Computed values

When C2H10N2OTe3W (P21/c) is calculated with rVV10 (remark: doubtful), the orientationally averaged effective hole mass (harmonic average) is 1.540 m₀.

We ran rVV10 on C6H10N2O4 (Ibam) and found that its frequency of the lowest Γ-point optical mode (negative values denote imaginary frequencies) is 69.11 1/cm.

We ran GGA-PBEsol on YMn2SnSi (I4mm) and found that its magnetic moment is 0.0 μB/atom.

We ran r2SCAN0 on CaBPO5 (P3121) and found that its calculated direct band gap is 8.573 eV.

When Fe7Co5PdNi (P4mm) is calculated with GGA-PBEsol, the lattice parameter along the a axis is 2.723 Å, the c lattice constant is 21.32 Å, the theoretical density is 8.938 g cm⁻³ and the mean NN distance is 2.432 Å.

We ran HSE on Cs4BiPO5 (Cm) and found that its onset energy of strong light absorption (abs. coeff. 10/μm) is 2.807 eV, its 589 nm reflectivity is 11.31 %, its refractive index n (λ = 589 nm) is 2.013, its imaginary refractive index (589 nm) is 0.000, its refractive index n (λ = 193 nm) is 2.039 and its imaginary refractive index (193 nm) is 0.506.

When MgSnSi2O7 (C2) (lattice fixed to that of MgTiSi2O7) is calculated with HSE, the calculated energy gap is 5.9 eV.

When Ir3NiGa2 (P-3m1) is calculated with PET-OMat-S (machine-learned potential), the formation enthalpy is -0.3 eV per atom.

We ran rev-vdW-DF2 on MoTiSSe3 (Pm) and found that its formation enthalpy is -0.9 eV per atom.

When Lu4AlSiNO8 (P2_1/c) is calculated with r²SCAN, the Debye temperature from elastic constants is 432.2 K.

When HgAlNO (Pmma) is calculated with r²SCAN, the orientationally averaged effective hole mass (harmonic average) is 1.224 m₀.

We ran PBEsol+SOC on Eu3Bi2 (R-3c) and found that its DOS near EF (about ±0.2 eV) is 2.799 states/eV per atom, its largest local spin magnetic moment μ_spin is 6.592 Bohr magnetons and its maximum absolute site-resolved orbital moment m_orb is 0.234 Bohr magnetons.